First-principles data

Calculations on SnZnSbP (Cc, #9) with r2SCAN+rVV10 (remark: the crystal is unstable) yield a reaction energy for release of solid zinc of 0.11 eV per Zn atom. Calculations on Zn<sub>4</sub>AuRh<sub>3</sub> (Pmmm, #47) with r²SCAN (remark: the crystal is unstable) yield a reaction energy for release of solid zinc of 0.68 eV per Zn atom. With r²SCAN, we obtain for Zn<sub>5</sub>Rh<sub>2</sub> (R-3m, #166) (remark: the crystal is unstable) a reaction energy for release of solid zinc of -0.04 eV per Zn atom.